First-principles data

compound; symmetry; case; method; result
Sr2Pd6Tl; C2/m; -; DFT-r2SCAN; "energy above the convex hull of competing phases 66 meV per atom; N(EF) 0.31 per eV per atom"
La3AsS3; C2, no. 5; -; r²SCAN+rVV10; energy above the convex hull of competing phases -13 meV per atom
ZnCd3S2Te2-on-GaSb stack (GaSb strain +0%, cation-first sequence); -; -; DFT-PBEsol; magnitude of ε_barrier 1.10 %
orthorhombic TiNiSi; Pnma, no. 62; (101) surface; learned potential, on a structure that it relaxed and DFT didn't; "C adsorption energy from a machine-learned potential (structure relaxed with the same potential) 1.53 eV; O adsorption energy from a machine-learned potential (structure relaxed with the same potential) -2.22 eV; E_ads(C) − E_ads(O) (MLIP relaxation and energies) 3.75 eV"